Compound & Space group & Method & Remark & Total energy with respect to the pyrite-type structure [meV/atom] \\
\hline
NiSe$_2$ & P$\bar{3}$m1, trigonal & PET-OMat-S (machine-learned potential) & doubtful: it includes the strain energy of another functional's geometry & -49.13 \\